Calculated properties

Q: What does DFT (r2SCAN) give for HfCoRhCu (space group Pmmm)?
A: The Cu quadrupolar coupling constant C$_Q$ (absolute value) is 12.7 MHz and the highest NQR transition frequency for Cu is 6.78 MHz.